Simulation summary

At the GGA-PBEsol level, Na2AgAsSe4 (I-4, No. 82) shows a m_h* (harmonic average over directions) of 1.548 mₑ, an elastic stiffness c11 of 47.19 GPa, an elastic stiffness c12 of 27.31 GPa, an elastic stiffness c13 of 19.05 GPa and an elastic stiffness c33 of 26.61 GPa.
At the EV93 level, Cu2HgGeS3Se (Cm, No. 8) shows a m_h* (harmonic average over directions) of 0.438 mₑ.
According to r²SCAN, La2Al2SeS3 (Pm) (remark: doubtful) has a m_h* (harmonic average over directions) of 0.931 mₑ.
At the BEEF-vdW level, Ag2Bi2O2SSe (P4mm, No. 99) (remark: doubtful) shows a m_h* (harmonic average over directions) of 0.534 mₑ.
At the GGA-PBEsol level, BaSiCl4F2 (I4/mmm) (remark: doubtful) shows a m_h* (harmonic average over directions) of 2.625 mₑ.
According to LAK, NaLi2SeCl (I4mm, No. 107) has a m_h* (harmonic average over directions) of 1.166 mₑ.
According to SCAN+rVV10, Ba2SbNbO6 (C2/m, No. 12) (remark: doubtful) has a m_h* (harmonic average over directions) of 0.303 mₑ.
According to r2SCAN+D3(BJ), K2CaGeO4 (I-4, No. 82) (remark: doubtful) has a m_h* (harmonic average over directions) of 6.717 mₑ.
At the r²SCAN level, CaCdZn2S4 (Amm2, No. 38) shows a m_h* (harmonic average over directions) of 0.523 mₑ.
According to GLLB-SC, YMoN3 (Ama2, No. 40) has a m_h* (harmonic average over directions) of 0.907 mₑ.
At the GGA-PBEsol level, SrSnN2 (I-42d) shows a m_h* (harmonic average over directions) of 0.610 mₑ.
At the GGA-PBEsol level, Na2Ca2PAs (P4mm) (remark: doubtful) shows a m_h* (harmonic average over directions) of 3.001 mₑ.
According to r²SCAN, Rb2SeCl4I2 (I4/mmm, No. 139) (remark: doubtful) has a m_h* (harmonic average over directions) of 1.790 mₑ.
According to WC, SnN3Cl (P2_1/m, No. 11) has a m_h* (harmonic average over directions) of 0.608 mₑ.
At the GGA-PBEsol level, Fr2TlInI3Br (Pm, No. 6) (remark: doubtful) shows a m_h* (harmonic average over directions) of 0.916 mₑ.
According to GGA-PBEsol, NaAlSiSe4 (I-4) has a m_h* (harmonic average over directions) of 1.113 mₑ, a polycrystalline shear modulus in the Voigt-Reuss-Hill approximation of 11.83 GPa, a VRH-averaged elastic modulus E of 30.26 GPa, an elastic stiffness c11 of 47.53 GPa and an elastic stiffness c12 of 10.67 GPa.